Computed values

Ga$_{2}$Sc$_{3}$Zn (P4/mmm) / r²SCAN / density ρ 5.069 g/cm³ / mean nearest-neighbor separation 2.880 Å / lattice constant a 3.317 Å / c-axis length 10.12 Å / mean Zn-site bond distance (CN = 8) 2.868 Å
IrRhSnTi (I$\bar{4}$m2) / r²SCAN / density ρ 12.27 g/cm³ / mean nearest-neighbor separation 2.764 Å / mean Rh–neighbor distance (12 nearest neighbors) 2.812 Å / mean Ir–neighbor distance (12 nearest neighbors) 2.812 Å
CHf$_{2}$N$_{2}$V$_{2}$ (Imm2) / r²SCAN / density ρ 10.08 g/cm³ / mean nearest-neighbor separation 2.080 Å / lattice constant a 4.222 Å / length of lattice vector b 4.463 Å / c-axis length 8.726 Å / V-site bond distance averaged over the first neighbor shell 2.131 Å
Cd$_{2}$Ir$_{3}$Sr$_{6}$Zn (Cm) / PBEsol / density ρ 5.766 g/cm³ / mean nearest-neighbor separation 2.843 Å / lattice constant a 7.803 Å / length of lattice vector b 13.49 Å / c-axis length 8.053 Å / conventional unit cell angle β 108.9 deg
BaNi3Ga2 (P6/mmm) / PBEsol / density ρ 7.804 g/cm³ / mean nearest-neighbor separation 2.564 Å / lattice constant a 5.444 Å / c-axis length 3.755 Å / mean Ni-site bond distance (CN = 8) 2.585 Å
CuZnHgBS4 (I-4) / HSE06 / density ρ 5.402 g/cm³ / mean nearest-neighbor separation 2.115 Å / lattice constant a 5.376 Å / c-axis length 9.966 Å / mean Hg–neighbor distance (4 nearest neighbors) 2.565 Å / mean Zn–neighbor distance (4 nearest neighbors) 2.348 Å
Co$_{4}$MgSe$_{3}$Te$_{2}$ (P1) / PBEsol / density ρ 6.812 g/cm³ / mean nearest-neighbor separation 2.325 Å / lattice constant a 5.645 Å / length of lattice vector b 6.287 Å / c-axis length 6.362 Å / mean Co-site bond distance (CN = 4) 2.359 Å
Au$_{6}$Bi$_{3}$SeTe$_{2}$ (Cm) / PBEsol / density ρ 12.49 g/cm³ / mean nearest-neighbor separation 2.743 Å / lattice constant a 7.205 Å / length of lattice vector b 12.50 Å / c-axis length 6.770 Å / conventional unit cell angle β 110.9 deg
ordered Si$_{3}$Mo$_{0.5}$W$_{0.5}$Co$_{2}$ (I4/mmm) / r²SCAN / density ρ 8.175 g/cm³ / mean nearest-neighbor separation 2.439 Å / lattice constant a 4.052 Å / c-axis length 16.92 Å / Si-site bond distance averaged over the first neighbor shell 2.610 Å
Mg5S3Se2 (I-4m2) / r²SCAN / density ρ 2.592 g/cm³ / mean nearest-neighbor separation 2.492 Å / lattice constant a 4.090 Å / c-axis length 28.78 Å / mean Mg-site bond distance (CN = 4) 2.501 Å
B$_{2}$Co$_{3}$Ho (P6/mmm), [11$\bar{2}$0] axis strained uniaxially by +1.5% / PBEsol / density ρ 9.593 g/cm³ / mean nearest-neighbor separation 2.185 Å / distance from boron to the closest atom in its first coordination shell 2.049 Å
Ti$_{5}$W (P4/mmm) / r²SCAN / density ρ 6.907 g/cm³ / mean nearest-neighbor separation 2.773 Å / lattice constant a 3.161 Å / Ti-site bond distance averaged over the first neighbor shell 2.918 Å
MgHgSn2As4 (I-4) / r²SCAN / density ρ 5.639 g/cm³ / mean nearest-neighbor separation 2.624 Å / lattice constant a 6.120 Å / c-axis length 11.98 Å / mean Hg-site bond distance (CN = 4) 2.663 Å
ordered CaHf$_{0.5}$Zr$_{0.5}$GeO$_{5}$ (P$\bar{1}$) / HSE06 (remark: doubtful: the cells may differ in a second way, such as a distortion that only some of them made, so their differences needn't come from the stated change) / density ρ 5.109 g/cm³
YScZn4 (C2/m) / PBEsol / density ρ 6.222 g/cm³ / mean nearest-neighbor separation 2.719 Å / lattice constant a 11.29 Å / length of lattice vector b 3.109 Å / c-axis length 6.256 Å / conventional unit cell angle β 106.0 deg
AgAt$_{6}$Au$_{2}$Li$_{3}$ (P31m) / HSE06 / density ρ 6.642 g/cm³ / mean nearest-neighbor separation 2.879 Å / lattice constant a 8.220 Å / c-axis length 7.616 Å / mean Ag–neighbor distance (4 nearest neighbors) 2.943 Å / mean Au–neighbor distance (4 nearest neighbors) 2.893 Å